formula	system	method	ionization potential (IP) [eV]	measured
roquesite (CuInS2)	(101)-oriented surface, Cu-terminated, with S beneath, from the bulk band edges	hybrid DFT (HSE06)	5.9	CuInS2 (I-42d): ionisation energy 5.05 eV